DFT results

MgZr₃Mn₂ (P4/mmm) by r²SCAN + SOC -> orbital moments (spins along c, Mn) -0.004 μB, orbital moments (spins along a, Mn) -0.001 μB
Eu3Au (Pnma), 197Au Mössbauer spectrum by r2SCAN -> quadrupole splitting (Au) 1.62 mm/s, field gradient Vzz (Au) 15.3 ×10²¹ V/m², field gradient's asymmetry (Au) 0.04
SrY (P4/nmm) by r2SCAN -> band centre from the Fermi level (filled shells, Y 4d) -0.70 eV
CaAu₂SnS₄ (I222), 197Au Mössbauer spectrum by r²SCAN+rVV10 -> quadrupole splitting (Au) -5.27 mm/s, field gradient Vzz (Au) -49.7 ×10²¹ V/m², field gradient's asymmetry (Au) 0.04
Lu₃PtAl₃Si₂ (P6̄2m) by r2SCAN -> field gradient's asymmetry (Lu) 0.11, field gradient Vzz (Pt) -1.84 ×10²¹ V/m², field gradient's asymmetry (Pt) 0.00
BiBrTe/SnS₂ heterobilayer by r²SCAN+rVV10 with HSE06 band edges -> electron barrier from the lower sheet into the upper 0.255 eV
CaAgAl6 (P4/mmm) by r2SCAN -> electrons outside the atoms per formula unit 0.57
Fe₄Al₃B₂ (P4/mmm), neutral point defect V(Al), Wyckoff 4o, x = 0.16, y = 0.5, z = 0.5, aluminum-rich by r2SCAN -> unrelaxed formation energy 3.23 eV